DFT results

Compound; Symmetry; Functional; Remark; Result
PbTi2O6; C2/m; DFT-r2SCAN; -; "maximum phonon frequency 853 cm^-1; highest Γ-point LO phonon wavenumber 809 cm^-1; phonon band center 362 cm^-1; Debye temperature from the mean phonon frequency 695 K; maximum phonon gap 0 cm^-1; zero-point vibrational energy (ZPVE) 67.3 meV atom⁻¹"
Ba2Ti5O9; Pmm2; r2SCAN+U; "has imaginary modes; may be too low, without LO-TO splitting"; maximum phonon frequency 737 cm^-1
Hf3Ni4Sb2As2; I-42m; DFT-r2SCAN; -; "maximum phonon frequency 271 cm^-1; highest Γ-point LO phonon wavenumber 267 cm^-1; phonon band center 169 cm^-1; Debye temperature from the mean phonon frequency 324 K; maximum phonon gap 19 cm^-1; zero-point vibrational energy (ZPVE) 31.4 meV atom⁻¹"
SrLaCuTe2S; Cmcm; r2SCAN+rVV10; -; "maximum phonon frequency 281 cm^-1; phonon band center 118 cm^-1; Debye temperature from the mean phonon frequency 227 K; maximum phonon gap 14 cm^-1; zero-point vibrational energy (ZPVE) 22.0 meV atom⁻¹; constant-volume specific heat capacity at 298 K 0.251 J/(g K)"
Sc3CrO6; R-3; r2SCAN+U; -; "maximum phonon frequency 723 cm^-1; highest Γ-point LO phonon wavenumber 721 cm^-1; phonon band center 390 cm^-1; Debye temperature from the mean phonon frequency 748 K; maximum phonon gap 12 cm^-1; zero-point vibrational energy (ZPVE) 72.5 meV atom⁻¹"
Na3PaSn2S6; C2/m; DFT-r2SCAN; -; "maximum phonon frequency 325 cm^-1; phonon band center 151 cm^-1; Debye temperature from the mean phonon frequency 290 K; maximum phonon gap 9 cm^-1; zero-point vibrational energy (ZPVE) 28.1 meV atom⁻¹; constant-volume specific heat capacity at 298 K 0.389 J/(g K)"
barium tungsten oxide; P21/c; DFT-r2SCAN; -; "maximum phonon frequency 927 cm^-1; phonon band center 349 cm^-1; Debye temperature from the mean phonon frequency 669 K; maximum phonon gap 45 cm^-1; zero-point vibrational energy (ZPVE) 64.9 meV atom⁻¹; constant-volume specific heat capacity at 298 K 0.298 J/(g K)"
InAl3N4; Cm; DFT-r2SCAN; -; "maximum phonon frequency 851 cm^-1; highest Γ-point LO phonon wavenumber 851 cm^-1; phonon band center 472 cm^-1; Debye temperature from the mean phonon frequency 905 K; maximum phonon gap 26 cm^-1; zero-point vibrational energy (ZPVE) 87.8 meV atom⁻¹"
brown phase BaNd2CuO5; -; DFT-r2SCAN; -; "maximum phonon frequency 650 cm^-1; phonon band center 268 cm^-1; Debye temperature from the mean phonon frequency 514 K; maximum phonon gap 0 cm^-1; zero-point vibrational energy (ZPVE) 49.8 meV atom⁻¹; constant-volume specific heat capacity at 298 K 0.335 J/(g K)"
SrGaH5; Pnma; DFT-r2SCAN; -; "maximum phonon frequency 1933 cm^-1; highest Γ-point LO phonon wavenumber 1933 cm^-1; phonon band center 744 cm^-1; Debye temperature from the mean phonon frequency 1428 K; maximum phonon gap 778 cm^-1; zero-point vibrational energy (ZPVE) 138.4 meV atom⁻¹"
ethylene glycol (C2H6O2); -; r2SCAN+rVV10; -; "maximum phonon frequency 3360 cm^-1; highest Γ-point LO phonon wavenumber 3360 cm^-1; phonon band center 1285 cm^-1; Debye temperature from the mean phonon frequency 2465 K; maximum phonon gap 1462 cm^-1; zero-point vibrational energy (ZPVE) 239.0 meV atom⁻¹"
α-gallium oxide hydroxide; Pnma; DFT-r2SCAN; -; "maximum phonon frequency 3243 cm^-1; highest Γ-point LO phonon wavenumber 3243 cm^-1; phonon band center 720 cm^-1; Debye temperature from the mean phonon frequency 1381 K; maximum phonon gap 1912 cm^-1; zero-point vibrational energy (ZPVE) 133.8 meV atom⁻¹"
Sr2SiTe2Se2; P21/m; r2SCAN+rVV10; -; "maximum phonon frequency 419 cm^-1; highest Γ-point LO phonon wavenumber 419 cm^-1; phonon band center 140 cm^-1; Debye temperature from the mean phonon frequency 269 K; maximum phonon gap 163 cm^-1; zero-point vibrational energy (ZPVE) 26.1 meV atom⁻¹"
Al2CS; P-4m2; DFT-r2SCAN; -; "maximum phonon frequency 809 cm^-1; highest Γ-point LO phonon wavenumber 809 cm^-1; phonon band center 400 cm^-1; Debye temperature from the mean phonon frequency 767 K; maximum phonon gap 81 cm^-1; zero-point vibrational energy (ZPVE) 74.4 meV atom⁻¹"
hexagonal BaFeO3; -; r2SCAN+U; "has imaginary modes; may be too low, without LO-TO splitting"; maximum phonon frequency 601 cm^-1
Ag2CdSiS4; Pmn21; DFT-r2SCAN; -; "maximum phonon frequency 543 cm^-1; highest Γ-point LO phonon wavenumber 542 cm^-1; phonon band center 206 cm^-1; Debye temperature from the mean phonon frequency 395 K; maximum phonon gap 89 cm^-1; zero-point vibrational energy (ZPVE) 38.3 meV atom⁻¹"
ordered CdSn0.5Si0.5P2; I-4; DFT-r2SCAN; -; "maximum phonon frequency 472 cm^-1; highest Γ-point LO phonon wavenumber 472 cm^-1; phonon band center 231 cm^-1; Debye temperature from the mean phonon frequency 443 K; maximum phonon gap 71 cm^-1; zero-point vibrational energy (ZPVE) 43.0 meV atom⁻¹"
HoBi2O4Br; P4/mmm; DFT-r2SCAN; -; "maximum phonon frequency 587 cm^-1; phonon band center 253 cm^-1; Debye temperature from the mean phonon frequency 485 K; maximum phonon gap 0 cm^-1; zero-point vibrational energy (ZPVE) 47.0 meV atom⁻¹; constant-volume specific heat capacity at 298 K 0.235 J/(g K)"
LaZnSbO; P4/nmm; DFT-r2SCAN; may be too low, without LO-TO splitting; maximum phonon frequency 485 cm^-1
Fr2AgCmCl6; Fm-3m; r2SCAN+rVV10; -; "maximum phonon frequency 296 cm^-1; phonon band center 104 cm^-1; Debye temperature from the mean phonon frequency 200 K; maximum phonon gap 87 cm^-1; zero-point vibrational energy (ZPVE) 19.4 meV atom⁻¹; constant-volume specific heat capacity at 298 K 0.238 J/(g K)"
Hf5Al2C3; R-3m; DFT-r2SCAN; -; "maximum phonon frequency 669 cm^-1; phonon band center 292 cm^-1; Debye temperature from the mean phonon frequency 560 K; maximum phonon gap 171 cm^-1; zero-point vibrational energy (ZPVE) 54.2 meV atom⁻¹; constant-volume specific heat capacity at 298 K 0.208 J/(g K)"
ZnCl2; P42/nmc; r2SCAN+rVV10; -; "maximum phonon frequency 322 cm^-1; highest Γ-point LO phonon wavenumber 319 cm^-1; phonon band center 174 cm^-1; Debye temperature from the mean phonon frequency 334 K; maximum phonon gap 88 cm^-1; zero-point vibrational energy (ZPVE) 32.4 meV atom⁻¹"
Cu2InGaTe4; I-42m; r2SCAN+rVV10; -; "maximum phonon frequency 227 cm^-1; highest Γ-point LO phonon wavenumber 226 cm^-1; phonon band center 125 cm^-1; Debye temperature from the mean phonon frequency 241 K; maximum phonon gap 9 cm^-1; zero-point vibrational energy (ZPVE) 23.3 meV atom⁻¹"
tetragonal Sr2ZnMoO6; -; DFT-r2SCAN; -; maximum phonon frequency 813 cm^-1
D0a Cu3Al; -; DFT-r2SCAN; -; "maximum phonon frequency 317 cm^-1; phonon band center 191 cm^-1; Debye temperature from the mean phonon frequency 367 K; maximum phonon gap 66 cm^-1; zero-point vibrational energy (ZPVE) 35.6 meV atom⁻¹; constant-volume specific heat capacity at 298 K 0.424 J/(g K)"
NiRuTeO6; P-31c; r2SCAN+U; "has imaginary modes; may be too low, without LO-TO splitting"; maximum phonon frequency 697 cm^-1
Rb4Mg3H10; Cmce; DFT-r2SCAN; -; "maximum phonon frequency 1392 cm^-1; highest Γ-point LO phonon wavenumber 1392 cm^-1; phonon band center 549 cm^-1; Debye temperature from the mean phonon frequency 1054 K; maximum phonon gap 111 cm^-1; zero-point vibrational energy (ZPVE) 102.2 meV atom⁻¹"
La2RhCuAs2O2; P-4m2; DFT-r2SCAN; -; "maximum phonon frequency 498 cm^-1; phonon band center 192 cm^-1; Debye temperature from the mean phonon frequency 368 K; maximum phonon gap 22 cm^-1; zero-point vibrational energy (ZPVE) 35.7 meV atom⁻¹; constant-volume specific heat capacity at 298 K 0.291 J/(g K)"
trivanadium heptaoxide; C2/c; r2SCAN+U; -; "maximum phonon frequency 1097 cm^-1; phonon band center 421 cm^-1; Debye temperature from the mean phonon frequency 807 K; maximum phonon gap 12 cm^-1; zero-point vibrational energy (ZPVE) 78.3 meV atom⁻¹; constant-volume specific heat capacity at 298 K 0.670 J/(g K)"
TaMnCoAl; F-43m; DFT-r2SCAN; -; "maximum phonon frequency 388 cm^-1; highest Γ-point LO phonon wavenumber 382 cm^-1; phonon band center 247 cm^-1; Debye temperature from the mean phonon frequency 474 K; maximum phonon gap 34 cm^-1; zero-point vibrational energy (ZPVE) 46.0 meV atom⁻¹"
MgHgSe2; Pmn21; r2SCAN+rVV10; -; "maximum phonon frequency 309 cm^-1; highest Γ-point LO phonon wavenumber 309 cm^-1; phonon band center 146 cm^-1; Debye temperature from the mean phonon frequency 280 K; maximum phonon gap 82 cm^-1; zero-point vibrational energy (ZPVE) 27.1 meV atom⁻¹"
chalcopyrite zinc tin nitride; I-42d; DFT-r2SCAN; -; "maximum phonon frequency 690 cm^-1; highest Γ-point LO phonon wavenumber 686 cm^-1; phonon band center 358 cm^-1; Debye temperature from the mean phonon frequency 686 K; maximum phonon gap 165 cm^-1; zero-point vibrational energy (ZPVE) 66.5 meV atom⁻¹"